Compound  Symmetry  System  Functional  Remark  Result  lab value
Sc2TiO5  Cmc2_1  gap: HSE06, wavelength: 589, thickness: 500  r²SCAN  -  calculated Kane energy of the transition across the least direct gap 0.38 eV  -
orthorhombic silicon diarsenide  -  -  r²SCAN+D4  -  calculated Kane energy of the transition across the least direct gap 0.37 eV  -
RaTiO3  Amm2  -  r²SCAN  -  calculated Kane energy of the transition across the least direct gap 0.78 eV  -
AlVO3  R-3  -  r²SCAN+U  -  calculated Kane energy of the transition across the least direct gap 0.01 eV; calculated height of the onset of absorption above the band gap 0.11 eV; birefringence at 589 nm 0.272; refractive index at 589 nm 2.20  -
zinc orthostannate  R-3  -  r²SCAN  -  calculated Kane energy of the transition across the least direct gap 0.26 eV  -
monoclinic copper germanium sulfide  -  -  r²SCAN  -  calculated Kane energy of the transition across the least direct gap 1.24 eV  -
BiScO4  P2_12_12  -  r²SCAN  -  calculated Kane energy of the transition across the least direct gap 0.17 eV  -
magnesium tetraphosphide  P2_1/c  gap: HSE06, wavelength: 589, thickness: 500  r²SCAN  -  calculated Kane energy of the transition across the least direct gap 0.00 eV  -
Ca2Cu3O5  Cmmm  -  r²SCAN+U  -  calculated Kane energy of the transition across the least direct gap 0.18 eV; calculated height of the onset of absorption above the band gap 0.48 eV; birefringence at 589 nm 3.320; refractive index at 589 nm 3.73  -
rock-salt MgS  Fm-3m  gap: G0W0, wavelength: 589, thickness: 500  r²SCAN  -  calculated Kane energy of the transition across the least direct gap 15.59 eV  -
chalcopyrite magnesium silicon phosphide  I-42d  gap: G0W0, wavelength: 589, thickness: 500  r²SCAN  -  calculated Kane energy of the transition across the least direct gap 0.00 eV  -
Ga2Al4O9  P-3c1  -  r²SCAN  -  calculated Kane energy of the transition across the least direct gap 2.77 eV  -
Li7W5O16  P1  -  r²SCAN+U  -  calculated Kane energy of the transition across the least direct gap 0.05 eV; calculated height of the onset of absorption above the band gap 0.02 eV; birefringence at 589 nm 0.302; refractive index at 589 nm 2.47  -
Sr3CdO4  Pm-3m  -  r²SCAN+rVV10  -  calculated Kane energy of the transition across the least direct gap 0.47 eV  -
strontium zirconate  Pnma  -  r²SCAN  -  calculated Kane energy of the transition across the least direct gap 0.00 eV  -
Hg2GeO4  Pnma  gap: HSE06, wavelength: 589, thickness: 500  r²SCAN  -  calculated Kane energy of the transition across the least direct gap 0.00 eV  -
CdSc2S4 thiospinel  -  gap: HSE06, wavelength: 589, thickness: 500  r²SCAN  -  calculated Kane energy of the transition across the least direct gap 1.08 eV  -
InAlSeS2  Cmc21  -  r²SCAN+rVV10  -  calculated Kane energy of the transition across the least direct gap 0.87 eV  -
Nd6NpO12  R-3  -  r²SCAN  4f levels left out  calculated Kane energy of the transition across the least direct gap 0.00 eV  -
indium oxide  Pnma  -  r²SCAN+rVV10  -  calculated Kane energy of the transition across the least direct gap 0.00 eV  -
AgIn5Se8  P-42m  -  r²SCAN  -  calculated Kane energy of the transition across the least direct gap 2.56 eV  -
BaY2(SeO3)4  P-1  gap: HSE06, wavelength: 589, thickness: 500  r²SCAN  -  calculated Kane energy of the transition across the least direct gap 0.56 eV  -
La2CuO4  Cmce  -  r²SCAN+U  -  calculated Kane energy of the transition across the least direct gap 0.01 eV; calculated height of the onset of absorption above the band gap 0.20 eV; birefringence at 589 nm 0.689; refractive index at 589 nm 2.72  -
wolframite-type manganese molybdate  -  -  r²SCAN+U  -  calculated Kane energy of the transition across the least direct gap 0.13 eV; calculated height of the onset of absorption above the band gap 0.16 eV; birefringence at 589 nm 1.010; refractive index at 589 nm 3.55  MnMoO4 (C2/m): refractive index 2.11 (mean index, strongly birefringent)
Cu2ZnGeTe2S2  Pmn21  -  r²SCAN  -  calculated Kane energy of the transition across the least direct gap 1.62 eV  -
YAlN2  Pna21  -  r²SCAN  -  calculated Kane energy of the transition across the least direct gap 0.01 eV  -
zinc silicate  R-3  -  r²SCAN  -  calculated Kane energy of the transition across the least direct gap 0.00 eV  -
LuZn3P3  P6_3/mmc  gap: HSE06, wavelength: 589, thickness: 500  r²SCAN  -  calculated Kane energy of the transition across the least direct gap 0.01 eV  -
Na2NpSe3  C2/m  gap: HSE06, wavelength: 248, thickness: 500  r²SCAN+rVV10  -  calculated Kane energy of the transition across the least direct gap 0.00 eV  -
CuBS2  I-42d  -  r²SCAN  -  calculated Kane energy of the transition across the least direct gap 0.00 eV  -
Gd2Mo4O15  P-1  -  r²SCAN+U  -  calculated Kane energy of the transition across the least direct gap 0.02 eV; calculated height of the onset of absorption above the band gap 0.11 eV; birefringence at 589 nm 0.081; refractive index at 589 nm 2.25  -
ordered Sc0.5In0.5N  Pna2_1  -  r²SCAN  -  calculated Kane energy of the transition across the least direct gap 0.03 eV  -